Computed values

| Crystal | Symmetry | Case | Functional | Result |
|---|---|---|---|---|
| fluorite-type PtGa2 | Fm-3m | - | the relaxation of a second structure type (r²SCAN) | calculated functional's gap in the rutile form 0.00 eV |
| CaLa2O | R-3m | spin polarisation off | r2SCAN | bulk modulus 38 GPa |
| ScMoSi | Pnma | - | r2SCAN | calculated band gap 0.00 eV |
| Ag4Bi2O5 | Pnna | - | HSE06 | calculated band gap 2.84 eV |